Computed values

Compound, Symmetry, Functional, Average volume per atom [Å3/atom]
La4 Sc1, R-3m, r2SCAN, 34.3